Zr3NiO (Cmcm) by DFT-r2SCAN => magnetic moment 0.00 μB/atom
ZrAl4C4 (P-3m1) by DFT-HSE06 => magnetic moment 0.00 μB/atom
Ga2Cr(BO3)3 (C2/c) by DFT-HSE06 (remark: the magnetic order is undecided) => magnetic moment 0.20 μB/atom
Cu3Zn2TaO6 (C2/m) by DFT-r2SCAN => magnetic moment 0.00 μB/atom
CoS (R3m) by DFT-r2SCAN => magnetic moment 0.00 μB/atom
LaZnAsO (P63mc) by DFT-r2SCAN => magnetic moment 0.00 μB/atom
TlAl3N4 (Pmn21) by DFT-r2SCAN => magnetic moment 0.00 μB/atom
Cu7O8 (C2/m) by r2SCAN+U+rVV10 => magnetic moment 0.00 μB/atom
CuMo2N3 (P-6m2) by DFT-r2SCAN => magnetic moment 0.00 μB/atom
CsLa24O36 (C2/m) by DFT-r2SCAN => magnetic moment 0.00 μB/atom
Ca6Nb10C15 (Im-3m) by DFT-r2SCAN => magnetic moment 0.03 μB/atom
Lu3Sb5O12 (I-43m) by DFT-r2SCAN => magnetic moment 0.00 μB/atom
Mg4ON2 (R3m) by r2SCAN+rVV10 => magnetic moment 0.00 μB/atom
GeSi7 (R-3m) by DFT-r2SCAN => magnetic moment 0.00 μB/atom
BaLa2O4 (R-3m) by r2SCAN+rVV10 => magnetic moment 0.00 μB/atom
Cd2Zn5Cl12 (P1) by r2SCAN+rVV10 => magnetic moment 0.00 μB/atom